DFT results

compound; space group; theory; bulk modulus under hydrostatic loading [GPa]
ZnAl2S4; P-42m; r²SCAN; 59.0
LaNiZr2N4; No. 63; r²SCAN; 205
ordered NaInSe0.5S1.5; No. 5; r²SCAN+rVV10; 20.1
LaFeRuP2; No. 119; r²SCAN; 90.8
Ca3Pt6Si2; No. 229; r²SCAN; 132
silver dimolybdate; No. 2; r²SCAN; 51.0
LaNbAsO; No. 129; r²SCAN; 94.2
Sr3Ge2As4; No. 14; r²SCAN+rVV10; 48.7